Compound  System  Method  Remark  Result
a-InGaZnO₄ cooled at a rate of 270 × 10¹² K/s  O atom (bonded to 2 In and 1 Ga; 2.31 Å from the defect) at interstitial H (charge -1; as a hydroxyl; nearest metals Ga at 2.3 Å, Ga at 2.8 Å, In at 3.3 Å, In at 3.3 Å and In at 3.6 Å)  LAK on r2SCAN geometries  such values missed their lab check; a learned potential made the glass; metals trap two of the electrons, and in HSE06 such forms are almost never as stable as charge +1; the sign means little, as η is near 1  quadrupole coupling C_Q of ¹⁷O -4.14 MHz
Ga-Zn-O in the amorphous phase (Ga:Zn at. ratio 1:1)  O atom (bonded to 1 Ga and 3 Zn; 3.09 Å from the defect) at an O vacancy (charge 0; the missing O was bonded to 1 Ga and 3 Zn; nearest metals Zn at 1.5 Å, Ga at 1.7 Å, Zn at 1.8 Å, Zn at 2.5 Å and Ga at 3.3 Å)  DFT-r2SCAN  such values missed their lab check; a learned potential made the glass  quadrupole coupling C_Q of ¹⁷O -2.43 MHz; field-gradient asymmetry η 0.82
In-Ga-Zn oxide (amorphous, 3:1:2 metal atomic ratio)  O atom (bonded to 2 In and 1 Ga; 3.05 Å from the defect) at an O vacancy holding two H (charge 0; as two H on metals; the missing O was bonded to 2 In and 1 Ga; nearest metals Ga at 1.8 Å, In at 2.1 Å, In at 2.4 Å, Ga at 3.4 Å and Zn at 3.5 Å)  LAK on r2SCAN geometries  such values missed their lab check; a learned potential made the glass  quadrupole coupling C_Q of ¹⁷O 4.67 MHz
In-Ga-Zn oxide (amorphous, 2:2:1 metal atomic ratio)  O atom (bonded to 2 Ga and 1 Zn; 2.80 Å from the defect) at interstitial H (charge -1; as H on metal; nearest metals Zn at 1.6 Å, In at 1.9 Å, In at 3.0 Å, Zn at 3.3 Å and Zn at 3.3 Å)  LAK on r2SCAN geometries  such values missed their lab check; a learned potential made the glass; usually not the lowest form at this charge; includes a lasting rearrangement of the glass  quadrupole coupling C_Q of ¹⁷O -4.64 MHz